{"formula": "bare 4H-SiC(11-20)", "case": "Si atom (in Cl3Si; bonded to 3 Cl, and to C of the surface) of reacted SiCl4 (split into Cl3Si (on C and Si) and Cl (on Si)), adsorbed at a surface density of 0.93 × 10¹⁴ per cm²", "xc": "r²SCAN+rVV10", "remark": "other products may be lower", "smallest bonded Si–Cl distance [Å]": 2.02, "longest Si–Cl bond length [Å]": 2.15, "Si(adsorbate)-C(surface) bond distance [Å]": 1.83, "z coordinate relative to the highest non-hydrogen atom of the slab without adsorbate [Å]": 1.7}